Calculated properties

compound  functional  remark  thermochemical threshold energy at 0 K [eV]
gas-phase dissociative ionization e⁻ + In(allyl)Me2 → In(allyl)Me⁺ + CH3 + 2 e⁻  ωB97M-V//ωB97X-D3(BJ)  not checked against measurements  8.58
gas-phase reaction e + CrO2Cl → CrOCl + O⁺ + 2e  r²SCAN-D4//ωB97X-D3(BJ)  not checked against measurements; the double hybrid and the other functionals disagree  18.81